Ni segregated to the coincidence interface between Ru(0001) and Ta-terminated TaN(0001) in the WC structure, one solute atom per 1.01 nm², matched at 16:13 surface cells, rotated by 13.9°, TaN strained by 2.2% and 2.2%
functional: r2SCAN meta-GGA
remark: not checked against measurements; an idealized interface, with no sites tried inside the TaN; the host has moments that may be an artifact; the conductor would break within itself first
free-surface segregation energy from a substitutional site in bulk Ru (negative if bound) (solute on the Ru fracture surface): -0.41 eV

ZnO(0001) (wurtzite, hydroxylated, 5.6 bridging OH/nm²), surface O atom (bonded to H and 2 Zn; accepting an H bond from O; 0.1 Å above the adsorbate-free surface's top heavy atom) beside reacted iPrOH (split into C3H7O (on Zn) and H (on O)), coverage 0.92 per nm²
functional: r2SCAN ΔSCF on r2SCAN+rVV10 geometries
remark: the slab has an unscreened polarization field; other products may be lower
final-state (screening) part of the O 1s shift (relative to the substrate's own line): 1.04 eV

the reaction Al(C2H5)2F* → Al(C2H5)F* + C2H5* on Al-terminated D023-ZrAl3(110)
functional: r2SCAN+rVV10//rev-vdW-DF2
remark: this method puts whole depositions too far uphill
reaction energy (each species adsorbed separately): 0.06 eV

gaseous Y(iPr)Cl2, name: dichloro(isopropyl)yttrium
functional: G0W0@ωB97X-D3(BJ)//ωB97X-D3(BJ)
remark: not checked against measurements
binding energy of occupied level 1 (counted from the highest, with levels of like energy grouped): 8.6 eV
binding energy of occupied level 2 (counted from the highest, with levels of like energy grouped): 11.2 eV
binding energy of occupied level 3 (counted from the highest, with levels of like energy grouped): 11.4 eV
binding energy of occupied level 4 (counted from the highest, with levels of like energy grouped): 11.7 eV
binding energy of occupied level 5 (counted from the highest, with levels of like energy grouped): 12.1 eV
binding energy of occupied level 6 (counted from the highest, with levels of like energy grouped): 12.8 eV